According to LDA (VWN), rutile-type PdF$_{2}$ (started as Pnnm) (remark: doubtful: it includes the strain energy of another functional's geometry) has an energy relative to the rutile structure of -0.020 meV/atom.